Simulation summary

BaI2O6 (C2/c); SevenNet-l3i5 (machine-learned potential) (remark: doubtful: it relaxed to a cell whose proportions differ from the given one's by over 8%); atomic volume: 20.1 Å3/atom
monoclinic Y2ScH3I6 (Cm); PET-OMat-S+D3(BJ) (machine-learned potential); atomic volume: 24.7 Å3/atom
orthorhombic PdPt3Ge2 (Pmc21); optB88-vdW; atomic volume: 16.2 Å3/atom
trigonal Ni4Co8PdPt3 (P3m1); PBEsol; atomic volume: 11.8 Å3/atom
triclinic Cu4AlGa3Se2Te6 (P1); PBEsol; atomic volume: 25.5 Å3/atom
tetragonal CeOs2Si2 (I4/mmm); SevenNet-0 (machine-learned potential); atomic volume: 17.2 Å3/atom
monoclinic Ta2Se3 (P21/m); PET-OMat-S (machine-learned potential); atomic volume: 20.5 Å3/atom
Mn2Fe3 (C2/m); MEAM (force field); atomic volume: 11.9 Å3/atom